Simulation summary

## Ni5CuAl6 (#65)
MACE-MPA-0 (machine-learned potential) results
remark: without LO-TO splitting
highest Γ-point phonon frequency: 344 cm^-1

## Al8C3Sn3 (C2/m)
GGA-PBEsol results
average volume per atom: 17 Å3/atom

## HgZnSe2 (#156), 4.5 GPa
r2SCAN meta-GGA results
computed Eg: 0.2 eV

## AlGaV2Se8 (#5), biaxially strained by +1.5% in the (001) plane
GGA-PBEsol results
maximum distance from Se to its first-shell neighbors: 2.430 Å
out-of-plane strain normal to (001): -0.933 %

## In2GaBSb4 (#6)
GGA-PBEsol results
crystallographic density Dx: 5.870 g/cm^3
average nearest-neighbor distance ⟨dNN⟩: 2.513 Å
lattice parameter a: 6.128 Å
b: 4.257 Å
c: 8.646 Å
lattice parameter β (conventional cell): 90.01 degrees

## PbZrO3 (#221), constrained to the PbTiO3 lattice
GGA-PBE results
mh* (harmonic average over directions): 0.401 m₀

## Ti2GeO3 (#187)
GGA-PBEsol results
ΔHf: -2.2 eV/atom

## VSnS4, sheet, -0.75% biaxial strain in its plane
GGA-PBE results
density of states N(E) averaged over approximately EF ± 0.2 eV: 0.421 states/eV per atom
spin polarization near the Fermi level: 61.31 %
largest local magnetic moment (spin contribution): 0.747 Bohr magnetons
strain energy per atom: 1.170 meV/atom
mean normal membrane stress (tension positive): -0.650 N/m